DFT results

At the r²SCAN level, Cr5NiIr6 (No. 71) shows a nearest neighbours (Ni–Ir) of 2.61 Å and a nearest neighbours (Cr–Ir) of 2.62 Å.